First-principles data

low-density non-crystalline InGaZnO4 (mass density 5.53 g/cm³), In atom (bonded to 5 O; 3.83 Å from the defect) at an O vacancy holding two H (charge 0; as two H on metals; the missing O was bonded to 1 Ga and 2 Zn; nearest metals Zn at 1.7 Å, Ga at 2.2 Å, Zn at 2.6 Å, Zn at 3.3 Å and Ga at 3.7 Å) / HSE06 on r2SCAN geometries (remark: such values missed their lab check, which had only other elements; a learned potential made the glass; includes a lasting rearrangement of the glass) / quadrupole coupling C_Q of ¹¹⁵In: 189 MHz